First-principles data

HSE06 ΔSCF on r2SCAN+rVV10 geometries predicts that a surface Al atom (bonded to 6 O, and to Al of the adsorbate; 3.1 Å below the adsorbate-free surface's top heavy atom) beside the adsorbed product of the step O-H* + (O)2AlEt* → (O)3Al* + C2H6 (earlier: AlEt3 monomer binds at O-H and loses Et as C2H6, then the grafted group loses Et as C2H6 to another O-H) on hydroxylated α-Al2O3(0001), with 15.3 bridging OH per nm² (coverage 0.73 per nm²) (remark: its lab check passed, but had no case like this; its calibration, in a metal, may not carry over; the product may have lower forms) has a core-level Al 2p3/2 binding energy (from the vacuum level of the adsorbate-free surface, calibrated to one measured line) of 77.52 eV.

PBEsol ΔSCF on r2SCAN+rVV10 geometries gives an Al atom (bonded to 3 Cl, and to 2 N of the surface) of intact adsorbed AlCl3 on AlN (10-10) face with all top aluminum sites singly occupied by NH2 and all top nitrogen sites singly occupied by hydrogen (adsorbate coverage of 1.08 per nm²) (remark: its lab check passed, but had no case like this; its calibration, in a metal, may not carry over) a core-level Al 2p3/2 binding energy (from the vacuum level of the adsorbate-free surface, calibrated to one measured line) of 78.17 eV.

r2SCAN ΔSCF on r2SCAN+rVV10 geometries gives an Al atom (in CH3Al; bonded to C, and to 3 N of the surface) of reacted AlMe3 (split into CH3Al (on N) and 2 × CH3 (on Si)) on bare (10-10) β-Si3N4 (adsorbate coverage of 0.76 per nm²) (remark: its lab check passed, but had no case like this; its calibration, in a metal, may not carry over; other products may be lower) a core-level Al 2p3/2 binding energy (from the vacuum level of the adsorbate-free surface, calibrated to one measured line) of 79.61 eV.

r2SCAN ΔSCF on r2SCAN+rVV10 geometries predicts that a surface Al atom (bonded to 8 Al, and to W of the adsorbate; 0.1 Å below the adsorbate-free surface's top heavy atom; one of 3 alike) beside the adsorbed product of the step W(CO)5* → W(CO)4* + CO* (earlier: W(CO)6 dissociates at its bond to CO) on bare (111)-oriented aluminum surface (adsorbate coverage of 0.91 per nm²) (remark: its lab check passed, but had no case like this; the product may have lower forms) has a core-level Al 2p3/2 binding energy (from the Fermi level, calibrated to one measured line) of 72.59 eV, a core-level Al 2p3/2 binding-energy shift (relative to the substrate's own line) of -0.06 eV, an initial-state part of the Al 2p3/2 shift (relative to the substrate's own line) of -0.08 eV and a final-state (screening) part of the Al 2p3/2 shift (relative to the substrate's own line) of 0.02 eV.

HSE06 ΔSCF on r2SCAN+rVV10 geometries gives an Al atom (bonded to 2 C and Cl, and to O of the surface) of intact adsorbed AlMe2Cl on bare anatase-phase TiO2 (101) substrate (adsorbate coverage of 0.86 per nm²) (remark: its lab check passed, but had no case like this; its calibration, in a metal, may not carry over) a core-level Al 2p3/2 binding energy (from the vacuum level of the adsorbate-free surface, calibrated to one measured line) of 78.35 eV.

r2SCAN ΔSCF on r2SCAN+rVV10 geometries predicts that an Al atom (in C2H6AlO; bonded to O and C, and to 2 O of the surface) of the adsorbed product of the step O-AlEt2* + H2O → O-AlEt(OH)* + C2H6 (earlier: AlEt3 monomer binds at O-H and loses Et as C2H6) on a-Ta2O5 with OH coverage of 4.7 nm⁻² (adsorbate coverage of 0.79 per nm²) (remark: its lab check passed, but had no case like this; one small patch, and a learned potential made the glass; the surface is metastable, as it has a lower form; its calibration, in a metal, may not carry over; the product may have lower forms) has a core-level Al 2p3/2 binding energy (from the vacuum level of the adsorbate-free surface, calibrated to one measured line) of 77.39 eV.

r2SCAN ΔSCF on r2SCAN+rVV10 geometries predicts that an Al atom (bonded to H and 2 C, and to Cl of the surface) of intact adsorbed AlHMe2 on Si(100)-(2×1), with one Cl on each dimer atom (coverage 0.85 per nm²) (remark: its lab check passed, but had no case like this; its calibration, in a metal, may not carry over; at best metastable, as a reacted form is lower) has a core-level Al 2p3/2 binding energy (from the vacuum level of the adsorbate-free surface, calibrated to one measured line) of 78.04 eV.

RPBE ΔSCF on r2SCAN+rVV10 geometries gives an Al atom (bonded to C and 2 Cl, and to 3 Cu of the surface) of intact adsorbed AlMeCl2 on bare (111)-oriented copper surface (adsorbate coverage of 1.14 per nm²) (remark: its lab check passed, but had no case like this; its calibration, in a metal, may not carry over) a core-level Al 2p3/2 binding energy (from the Fermi level, calibrated to one measured line) of 73.32 eV.